DFT results

compound & space group & case & method & remark & result \\
\hline
Ni(tmeda)(C$_{2}$H$_{5}$)Cl* + H* → Ni(tmeda)Cl* + C$_{2}$H$_{6}$* on the Ni(111) surface & - & tmeda: tetramethylethylenediamine & r2SCAN+rVV10//rev-vdW-DF2 & this method puts whole depositions too far uphill & reaction energy (each species adsorbed separately) -0.80 eV \\
Sb-for-Si substitution at one site 4.5 Å below the Si-terminated hexagonal MoSi$_{2}$(10$\bar{1}$1) surface & - & - & rev-vdW-DF2 & this method missed its lab check on pure metals & substitution energy (Sb taken from gaseous SbH3 minus 3/2 H2, Si returned to solid Si) 0.63 eV \\
bare monoclinic HfO2(-111) & - & C atom (bonded to 3 H and N; one of 3 alike) of intact adsorbed NMe3, coverage 0.76 per nm² & r2SCAN ΔSCF on r2SCAN+rVV10 geometries & not checked against measurements & core-level C 1s binding-energy shift (relative to C bonded to 3 H and N in gaseous NMe3) -0.01 eV; initial-state part of the C 1s shift (relative to C bonded to 3 H and N in gaseous NMe3) 1.37 eV; final-state (screening) part of the C 1s shift (relative to C bonded to 3 H and N in gaseous NMe3) -1.38 eV \\
non-crystalline SnO$_{2}$ & - & reaction Sn-O + NH3 → Sn-NH2 + H-O of one molecule with one Sn-O bond, product state at one 2.05 Å bond chosen for a low-energy transition state, attacked Sn bonded to 5 O, leaving O bonded to 3 Sn at 106° and 126° to that bond & r2SCAN+rVV10 & a learned potential made the glass; other bonds change too; the attacked bond doesn't fully break & Bader charge of the attacked Sn 2.49 e; Bader charge of the leaving O -1.28 e; Bader charge of the molecule's N -1.39 e; Bader charge of the transferred H 0.64 e \\
Rh in place of one Si atom 1.6 Å below the Ni/Si-terminated NiSi(010) surface & - & axes b < a < c & rev-vdW-DF2 & a host atom moved far off its site & height of Rh above the clean surface's top atoms -1.30 Å; displacement of Rh from the lattice site 0.72 Å; distance from Rh to the nearest Si 2.27 Å; distance from Rh to the nearest Ni 2.46 Å; Bader charge of Rh -0.71 e; largest displacement of a host atom 1.47 Å \\
amorphous In-Zn oxide (In:Zn = 1:2) & - & H atom (neighbours Zn at 1.82 Å (which has 4 O), In at 1.96 Å (5 O); nearest O at 2.61 and 2.70 Å) at interstitial H (charge -1; as H on metal; nearest metals Zn at 1.8 Å, In at 2.0 Å, Zn at 2.8 Å, Zn at 3.0 Å and In at 3.0 Å) & r²SCAN & such values missed their lab check, which had only other elements; a learned potential made the glass; usually not the lowest form at this charge & quadrupole coupling C_Q of ²H 0.046 MHz; field-gradient asymmetry η 0.15 \\
beta-Si3N4 & P63/m & Os on Si's site, charge +2, spin 1, about Cs symmetry, nucleus: Si with 4 N at 1.70 to 1.78 Å, 2.96 Å from the atom with the most spin & HSE & the ground state is unsure & net spin on the atom (in its Voronoi cell) 0.011 electrons; net s spin on the atom (in its PAW sphere) 0.003 electrons; net p spin on the atom (in its PAW sphere) 0.006 electrons; net d spin on the atom (in its PAW sphere) 0.003 electrons \\
the reaction SiH(CH3)3* → SiH(CH3)2* + CH3* on Pt(111) & - & - & harmonic transition-state theory on RPBE//rev-vdW-DF2 & it probably has a faster way to split; the reactant is unbound in this method, so this means little & log10 of the forward rate constant in s⁻¹ (200 °C) -2.0; log10 of the forward rate constant in s⁻¹ (300 °C) 0.4; log10 of the forward rate constant in s⁻¹ (400 °C) 2.1 \\
bare Si(100) in the p(2×2) buckled-dimer reconstruction & - & Hf atom (bonded to 4 N, and to 2 Si of the surface) of intact adsorbed Hf(NEtMe)4, surface coverage 0.42 nm⁻² & r2SCAN on r2SCAN+rVV10 geometries & - & Bader charge of Hf (ground state) 2.25 e \\
Ti interface diffusion at the Rh(111) ∥ TaN(0001) CSL interface (WC-type TaN, Ta termination) & - & 16:13 coincidence cell, rotation angle 13.9°, TaN strained by 1.5% and 1.5% & RPBE & the same calculation in r2SCAN missed its lab check; an idealized interface & energy of the substitutional Ti above the most stable state of Ti there 0.00 eV; energy of the pair of substitutional Ti and a vacancy on Rh sites above the most stable state of Ti there 1.21 eV \\
attack of aqueous HF$_{2}$⁻ on the SiGe cluster model SiF$_{3}$-Si(SiH$_{3}$)$_{2}$GeH$_{3}$ with cleavage of the Si–Si bond & - & 1 M etchant, 3 more waters treated explicitly, associative channel & ωB97M-V/SMD//B3LYP-D4 & this method missed its lab check & electronic energy of the fourth transition state relative to the separated reactants (H transfer) -69.6 kJ/mol; electronic energy of the product complex relative to the separated reactants -215.5 kJ/mol \\
a free-standing (011) film of 8 cation layers cut from polar orthorhombic (Pca21) Hf0.5Zr0.5O2 & - & polar axis c, Hf and Zr in alternate planes, with 1 × (O replaced by NH) on each face per 37 Å² cell & LDA on r2SCAN+rVV10 geometries & not checked against measurements; includes the effect of the field from its faces' net charge; the bare film is only metastable; it may have no barrier to the lower form; only metastable & energy change from the bare film (per O replaced by NH, taking up NH3 and giving off H2O, negative if favorable) 0.960 eV \\
product complex for the gas-phase protonolysis reaction Pt(CH$_{3}$O)F$_{5}$ + CH$_{3}$OH → Pt(CH$_{3}$O)$_{2}$F$_{4}$ + HF & - & S = 1 & PBE0-D3(BJ)//ωB97X-D3(BJ) & not checked against measurements; a species has a lower, rearranged form; strong spin-orbit coupling is left out & enthalpy at 298 K relative to the separated reactants -150.0 kJ/mol \\
monoclinic O$_{2}$Zr & P2$_{1}$/c & Ba$_\text{Zr}$, charge -1, spin 1/2, about C1 symmetry, nucleus: Zr with 7 O at 2.01 to 2.74 Å, 2.74 Å from the atom with the most spin & HSE & this charge is never the stable one; the isotropic part is numerically unsure by about 3 MHz; the isotropic part lacks core polarization & isotropic ⁹¹Zr hyperfine coupling a 9.98 MHz \\
reaction Ta((CH3)3CN)(N(CH3)2)2(NH2)* + H* → Ta((CH3)3CN)(N(CH3)2)(NH2)* + HN(CH3)2* on N-terminated ε-TaN(10-11) & - & - & r2SCAN+rVV10//rev-vdW-DF2 & this method puts whole depositions too far uphill & reaction energy (each species adsorbed separately) -0.02 eV \\
HCOOH* → HCO* + OH* on CH$_{2}$CHCH$_{2}$-precovered Ir(211) (1.8 CH$_{2}$CHCH$_{2}$/nm²) & - & lateral cell area: 1.09 nm² & rev-vdW-DF2 & not checked against measurements & reaction energy (each species adsorbed separately) -0.73 eV \\